When the silver scandium chloride Ag$_{3}$ScCl$_{6}$ [R$\bar{3}$] is calculated with r2SCAN+rVV10, the density ρ is 4.19 g/cc, the energy relative to competing phases is 19 meV/atom and the cohesive energy of the solid is 3.55 eV atom⁻¹. When Hf$_{3}$CP [Cmcm] is calculated with r²SCAN, the density ρ is 12.10 g/cc, the energy relative to competing phases is -23 meV/atom, the cohesive energy of the solid is 7.15 eV atom⁻¹ and the density of states at the Fermi level is 0.34 per eV per atom. When Nb$_{3}$Rh intermetallic [Pm$\bar{3}$n] is calculated with r²SCAN, the density ρ is 9.28 g/cc, the energy relative to competing phases is -29 meV/atom, the cohesive energy of the solid is 6.47 eV atom⁻¹ and the density of states at the Fermi level is 0.56 per eV per atom. When the cobalt iridium silicide CoIr$_{16}$Si$_{15}$ [Cm] is calculated with r²SCAN, the density ρ is 13.22 g/cc, the energy relative to competing phases is 49 meV/atom, the cohesive energy of the solid is 6.55 eV atom⁻¹ and the density of states at the Fermi level is 0.23 per eV per atom. We ran r²SCAN on the lanthanum nickel silicide La$_{2}$NiSi$_{2}$ [C2/m] (ISPIN = 1) and found that its density ρ is 5.96 g/cc, its cohesive energy of the solid is 5.11 eV atom⁻¹ and its density of states at the Fermi level is 0.589 per eV per atom. When BaBi$_{2}$ intermetallic [P2$_{1}$/m] is calculated with r2SCAN+rVV10, the density ρ is 8.20 g/cc, the energy relative to competing phases is -19 meV/atom, the cohesive energy of the solid is 3.24 eV atom⁻¹ and the density of states at the Fermi level is 0.12 per eV per atom. In experiments on Sn (I41/amd), the density is 7.31 g/cm³ (white tin (tetragonal)) and the cohesive energy is 303 kJ/mol (atomisation enthalpy). We ran r2SCAN+rVV10 on β-Sn and found that its density ρ is 7.27 g/cc, its cohesive energy of the solid is 3.39 eV atom⁻¹ and its density of states at the Fermi level is 0.429 per eV per atom. When V3Cr4 [R3m] is calculated with GGA-PBEsol, the density ρ is 7.25 g/cc, the energy relative to competing phases is 16 meV/atom and the density of states at the Fermi level is 0.60 per eV per atom. When MgIn3 [Pm-3m] is calculated with r²SCAN, the density ρ is 6.31 g/cc, the energy relative to competing phases is 16 meV/atom, the cohesive energy of the solid is 2.30 eV atom⁻¹ and the density of states at the Fermi level is 0.32 per eV per atom. When Na24LaEr7Br48 [P-1] is calculated with r2SCAN+rVV10, the density ρ is 4.14 g/cc and the energy relative to competing phases is 14 meV/atom. When ZrGeO$_{3}$ [R$\bar{3}$] is calculated with r2SCAN+rVV10, the density ρ is 4.52 g/cc, the energy relative to competing phases is 288 meV/atom and the cohesive energy of the solid is 6.29 eV atom⁻¹. We ran r2SCAN+U on DyCrO$_{4}$ zircon and found that its density ρ is 5.88 g/cc and its energy relative to competing phases is -14 meV/atom.